Computed values

RPBE at r2SCAN's lattice gives the Ge-C pair (Ge_{Ga}–C_{O}) in beta-Ga2O3 (charge -1, at a 4-fold site of O and a 4-fold site of Ga, Cs symmetry) a length of the defect's C-Ge bond of 1.813 Å.